Simulation summary

According to r2SCAN meta-GGA, a 2D sheet of HfSnSe₂Te₂ has a mean NN distance of 2.739 angstrom, a separation of the outermost nuclei along the surface normal of 3.355 angstrom, a unit-cell parameter a of 3.858 angstrom, a lattice parameter b of 7.012 angstrom and an average of the 6 shortest interatomic distances from the Sn site of 2.871 angstrom.